Calculated properties

Q: What does WC give for Mo<sub>2</sub>Ta [Fd-3m] (fixed TaCr<sub>2</sub> cell)?
A: The N(E) within ~0.2 eV of E<sub>F</sub> is 1.172 states/eV per atom.

Task: estimate the DFT (r2SCAN) result for Ag4Pb [C2/m] (remark: doubtful: the cells may differ in a second way, such as a distortion that only some of them made, so their differences needn't come from the stated change).
Answer: N(E) within ~0.2 eV of E<sub>F</sub> 0.245 states/eV per atom

Task: estimate the DFT (LDA) result for AlC<sub>2</sub>RuZr<sub>4</sub> [P-6m2] (at p = 12 GPa).
Answer: N(E) within ~0.2 eV of E<sub>F</sub> 0.604 states/eV per atom

Q: What does MN15-L give for 1T-SiTe2 [P-3m1]?
A: The N(E) within ~0.2 eV of E<sub>F</sub> is 0.337 states/eV per atom and the mean Fermi speed is 4.741 10⁵ m/s.

Q: What does DFT (r2SCAN) give for CuCN2 [R-3m] (-3% uniaxial strain along [0001])?
A: The N(E) within ~0.2 eV of E<sub>F</sub> is 0.464 states/eV per atom, the mean Fermi speed is 4.071 10⁵ m/s, the total energy per atom referenced to zero strain is 8.645 meV atom⁻¹ and the longitudinal stress in uniaxial tension (+) or compression (−) is -8.909 GPa.

Q: What does DFT (LDA) give for Cu<sub>3</sub>Ga<sub>5</sub>Ru [I-4m2] (at p = 20 GPa) (remark: doubtful)?
A: The N(E) within ~0.2 eV of E<sub>F</sub> is 0.376 states/eV per atom.

Task: estimate the DFT (r2SCAN) result for Ge<sub>4</sub>MnRu<sub>3</sub> [R3].
Answer: N(E) within ~0.2 eV of E<sub>F</sub> 0.504 states/eV per atom, spin polarization near the Fermi level 23.64 % and maximum atom-resolved spin moment 3.408 Bohr magnetons

Q: What does MGGAC give for Ag<sub>4</sub>Au<sub>5</sub>Zn [P2/m] ([100] axis strained uniaxially by +1%)?
A: The N(E) within ~0.2 eV of E<sub>F</sub> is 0.263 states/eV per atom.

Task: estimate the HISS result for Cr<sub>2</sub>N (chromium heminitride) [I4<sub>1</sub>/amd].
Answer: N(E) within ~0.2 eV of E<sub>F</sub> 0.569 states/eV per atom

Q: What does DFT-PBEsol give for In<sub>3</sub>La<sub>2</sub>Pt<sub>3</sub> [Amm2]?
A: The N(E) within ~0.2 eV of E<sub>F</sub> is 0.479 states/eV per atom.

Q: What does DFT (r2SCAN) give for Co<sub>3</sub>Ru<sub>7</sub> [P-6m2]?
A: The N(E) within ~0.2 eV of E<sub>F</sub> is 0.850 states/eV per atom, the spin polarization near the Fermi level is -10.22 % and the maximum atom-resolved spin moment is 1.838 Bohr magnetons.

Task: estimate the DFT-PBEsol result for Mn2Fe2Ni3 [R3m].
Answer: N(E) within ~0.2 eV of E<sub>F</sub> 1.429 states/eV per atom, spin polarization near the Fermi level -4.99 % and maximum atom-resolved spin moment 2.026 Bohr magnetons

Q: What does DFT-PBEsol give for LaZr2Ir2 [I4/mmm]?
A: The N(E) within ~0.2 eV of E<sub>F</sub> is 0.736 states/eV per atom.

Task: estimate the DFT-PBEsol result for VPd5 [Cmmm].
Answer: N(E) within ~0.2 eV of E<sub>F</sub> 1.036 states/eV per atom, spin polarization near the Fermi level 25.70 % and maximum atom-resolved spin moment 0.554 Bohr magnetons

Task: estimate the hybrid DFT (HSE06) result for CuNi3Sn3 [Cm].
Answer: N(E) within ~0.2 eV of E<sub>F</sub> 0.341 states/eV per atom

Task: estimate the r2SCAN-L result for Co<sub>3</sub>MoPt<sub>4</sub> [I4/mmm].
Answer: N(E) within ~0.2 eV of E<sub>F</sub> 0.941 states/eV per atom, spin polarization near the Fermi level -28.80 % and maximum atom-resolved spin moment 2.045 Bohr magnetons